{"formula": "C1 V1", "sg": "Fm-3m, #225", "case": "F(i) defect, F takes a site of C and pushes that atom out, under 1 bar each of HF and H2, if no compound forms", "xc": "PBEsol on rescaled r2SCAN geometries", "remark": "not checked against measurements; run without spin, though r2SCAN would give the crystal moments", "log10 of the fluorine solubility (atoms per host atom) at 100 °C": -43.6, "log10 of the fluorine solubility (atoms per host atom) at 400 °C": -25.9, "log10 of the fluorine solubility (atoms per host atom) at 800 °C": -17.6}